DFT results

1. CuPt-ordered InAs₀.₅Sb₀.₅: r2SCAN (remark: doubtful: it includes the strain energy of another functional's geometry) ΔH_f -0.30 eV atom⁻¹
2. TiNbCo₄ [F4̄3m]: PBE (remark: doubtful: it includes the strain energy of another functional's geometry) ΔH_f -0.19 eV atom⁻¹
3. ordered MoS₀.₂₅Se₁.₇₅ [P3m1]: PET-OMat-S (machine-learned potential) (remark: doubtful: it includes the strain energy of another functional's geometry) ΔH_f -0.68 eV atom⁻¹
4. AlBSb2 [C2/m]: PET-OMAD-S (machine-learned potential) (remark: doubtful: it includes the strain energy of another functional's geometry) ΔH_f 0.35 eV atom⁻¹
5. A15 Mo₃Al [Pm3̄n]: LDA ΔH_f -0.26 eV atom⁻¹
6. Cs4Pb3GeBr12 [Im-3m]: LAK ΔH_f -1.58 eV atom⁻¹
7. HfZr₂SiO₈ [I4̄]: PBE ΔH_f -3.27 eV atom⁻¹
8. Sn₂Ge₅Se₇ [C2/m]: SevenNet-l3i5 (machine-learned potential) ΔH_f -0.27 eV atom⁻¹
9. HfTi2VSi4 [Pmm2]: RPBE (remark: doubtful: it includes the strain energy of another functional's geometry) ΔH_f -0.40 eV atom⁻¹
10. Cu₂SnAg [P6̄m2]: PET-OMat-S (machine-learned potential) ΔH_f 0.16 eV atom⁻¹
11. Pb₃SSeTe [Imm2]: PBE ΔH_f -0.33 eV atom⁻¹
12. Cs₄MgNi₃F₁₂ [R3̄m]: PBE+U ΔH_f -2.84 eV atom⁻¹
13. IrRhPt₆ [P6̄m2]: PET-OMAD-S (machine-learned potential) ΔH_f 0.09 eV atom⁻¹
14. ordered PtSn₀.₅Si₀.₅ [Pmn2₁]: PBE (remark: doubtful: it includes the strain energy of another functional's geometry) ΔH_f -0.55 eV atom⁻¹
15. TiVCrN₃ [P3m1]: PBE ΔH_f -1.05 eV atom⁻¹
16. In2GaSe2S2 [P3m1]: r2SCAN+D3(BJ) ΔH_f -0.64 eV atom⁻¹